According to PBEsol, the band of the O-H stretch of OH bonded to Hf (the higher in wavenumber of 2 such; one mode per cell) at the reacting site after the step Hf-O-H* + SiMe3(NMe2) → Hf-O-SiMe3* + HNMe2 (earlier: HfCl4 binds at O-H and loses Cl as HCl, then H2O replaces the grafted group's Cl with OH, releasing HCl (three times)) on α-cristobalite SiO₂(101) surface with 4.9 single silanol groups per nm² (supercell cross-section 1.6 nm²) (remark: not checked against measurements; another conformer than in r2SCAN+rVV10; a dipole slope is far from the other methods'; the product may have lower forms) has an integrated IR absorption intensity per cell, polarised along the surface normal of 0.1 km/mol.